DFT results

With PET-OMat-S+D3(BJ) (machine-learned potential), we obtain for Cl1 Mg2 P1 (R3m) a lowest optical phonon at the zone centre (negative if imaginary) of 64.24 cm⁻¹.
With SevenNet-0 (machine-learned potential), we obtain for C1 Mo1 N1 Ti1 (R3m) a lowest optical phonon at the zone centre (negative if imaginary) of 44.92 cm⁻¹.
Calculations on ordered Ge1.5Sn1.5N4 (P-6) with PBE yield a lowest optical phonon at the zone centre (negative if imaginary) of -74.33 cm⁻¹.
Calculations on antifluorite Mg2C (under uniaxial strain of -3.6% in the [001] direction) with PBEsol yield a lowest optical phonon at the zone centre (negative if imaginary) of 371.2 cm⁻¹, a mean electronic relative permittivity of 8.535 and a long-wavelength refractive index (mean over directions) of 2.921.
With MACE-MPA-0 (machine-learned potential), we obtain for As1 Ca4 O3 Rb1 (P-6m2) a lowest optical phonon at the zone centre (negative if imaginary) of -45.31 cm⁻¹.
Calculations on Cd1 N1 Sb1 Si1 (P3m1) (+1.5% strain along [1-100], no Poisson relaxation) with MACE-MPA-0 (machine-learned potential) yield a lowest optical phonon at the zone centre (negative if imaginary) of 65.26 cm⁻¹.
Calculations on ordered AlP0.5As0.5 (P-4m2) with GFN1-xTB (tight binding) yield a lowest optical phonon at the zone centre (negative if imaginary) of 85.37 cm⁻¹.
Calculations on Ge5 Si7 (P3m1) with MACE-MPA-0 (machine-learned potential) yield a lowest optical phonon at the zone centre (negative if imaginary) of 50.60 cm⁻¹.
Calculations on B3 C3 Mo1 Nb5 (P3m1) with PET-MAD-S 1.6 (machine-learned potential) yield a lowest optical phonon at the zone centre (negative if imaginary) of 83.57 cm⁻¹.
Calculations on Pb1 Sn1 Te2 (Pmm2) with PBE yield a lowest optical phonon at the zone centre (negative if imaginary) of -25.65 cm⁻¹.
Calculations on ordered Zr0.5Ti0.5H (Pmmm) with AM05 yield a lowest optical phonon at the zone centre (negative if imaginary) of 170.0 cm⁻¹.
With PBEsol, we obtain for As2 Ca1 Cd2 (P-3m1) (lattice fixed to that of CaCd2Sb2) a lowest optical phonon at the zone centre (negative if imaginary) of 47.01 cm⁻¹.
With PET-MAD-S 1.6 (machine-learned potential), we obtain for Cl6 Cs1 Ge1 Na1 (F-43m) a lowest optical phonon at the zone centre (negative if imaginary) of 27.90 cm⁻¹.
With MACE-MPA-0 (machine-learned potential), we obtain for ordered AlAs0.5Sb0.5 (P-4m2) (lattice fixed to that of Ga2AsSb) a lowest optical phonon at the zone centre (negative if imaginary) of 82.84 cm⁻¹.
With GFN1-xTB (tight binding), we obtain for 2H-WSSe (P63mc) ((0001) plane strained biaxially by +2%, remaining dimensions unchanged) (remark: doubtful: it relaxed to a cell whose proportions differ from the given one's by over 8%) a lowest optical phonon at the zone centre (negative if imaginary) of 20.98 cm⁻¹.
With PET-OMat-S (machine-learned potential), we obtain for Be1 Co2 Fe1 (P4/mmm) a lowest optical phonon at the zone centre (negative if imaginary) of 152.4 cm⁻¹.